DFT results

We ran r²SCAN on PtRuSb2Zr2 [I-42d] and found that its rms displacement at 298 K (Sb, c) is 0.064 Å and its rms displacement at 298 K (Sb, perpendicular to c) is 0.064 Å. When Al2Mg2S3Te2 [P-3m1] is calculated with HSE06, the electronic permittivity is 5.59, the refractive index is 2.36, the birefringence is 0.150, the reflectance below the gap is 0.164 and the electronic polarisability is 31.2 Å³ per formula unit. We ran r²SCAN on OSc4Y [Cmcm] and found that its resistivity at 300 K (a) is 150 μΩ cm, its resistivity at 300 K (b) is 150 μΩ cm and its resistivity at 300 K (c) is 75 μΩ cm. When CuPt-ordered AsGa2P is calculated with r²SCAN (remark: without LO-TO splitting), the highest zone-center phonon is 356 cm-1. We ran r²SCAN on the Mg 2p XPS peak of Mg5O6Zn [C2/m] (reference: magnesium, in space group 194) and found that its binding energy from the valence band top is 48.08 eV, its binding energy shift is -1.42 eV, its initial state part of the shift is -3.69 eV and its screening part of the shift is 2.27 eV. We ran r2SCAN+rVV10 on Bi2MnTe4 [R-3m] and found that its rms displacement along one axis at 298 K (Bi) is 0.119 Å, its rms displacement along one axis at 298 K (Mn) is 0.121 Å and its rms displacement along one axis at 298 K (Te) is 0.109 Å. We ran r²SCAN on OZr6 [P-31m] and found that its rms displacement at 298 K (Zr, c) is 0.072 Å, its rms displacement at 298 K (Zr, perpendicular to c) is 0.075 Å, its rms displacement at 298 K (O, c) is 0.075 Å and its rms displacement at 298 K (O, perpendicular to c) is 0.075 Å. When electrons in Ga7Se10 [R32] is calculated with HSE06, the Seebeck coefficient at 900 K (doping 1e+18 per cm³) is -695 μV/K, the Seebeck coefficient at 900 K (doping 1e+19 per cm³) is -498 μV/K, the Seebeck coefficient at 900 K (doping 1e+20 per cm³) is -305 μV/K and the Seebeck coefficient at 900 K (doping 1e+21 per cm³) is -126 μV/K. When Gd2O2Te [I4/mmm] is calculated with r²SCAN, the highest phonon frequency is 573 cm-1, the highest longitudinal phonon frequency at gamma is 532 cm-1, the mean phonon frequency is 234 cm-1, the Debye temperature of the mean phonon frequency is 448 K, the widest phonon gap is 116 cm-1 and the zero point energy is 43.5 meV/atom. When CaNbO7Si2 [C2] is calculated with r2SCAN and HSE06 (remark: signs depend on the cell's orientation), the piezoelectric stress coefficient (e34) is -0.53 C/m² and the piezoelectric stress coefficient (e36) is 0.07 C/m². We ran HSE06 + SOC on p-type transport in LaO2SeY [P21/m] and found that its highest power factor over relaxation time (300 K) is 8.6 ×10¹⁰ W/(m K² s), its highest power factor over relaxation time (600 K) is 21 ×10¹⁰ W/(m K² s) and its highest power factor over relaxation time (900 K) is 31 ×10¹⁰ W/(m K² s). When MoN2 [P-6m2] is calculated with HSE06 + SOC, the undoped Seebeck coefficient with scattering by density of states (600 K) is 740 μV/K and the undoped Seebeck coefficient with scattering by density of states (900 K) is 509 μV/K.